Computed values

## GdCmZr2O7 (Imma, no. 74)
r²SCAN results
avg. Bader charge (Gd): 2.21 e
average Bader charge of Cm: 2.16 e
avg. Bader charge (Zr): 2.68 e
avg. Bader charge (O): -1.39 e

## ScMg2Sn (P4/mmm, no. 123)
r²SCAN results
avg. Bader charge (Sc): 1.21 e
avg. Bader charge (Mg): 0.81 e
avg. Bader charge (Sn): -2.84 e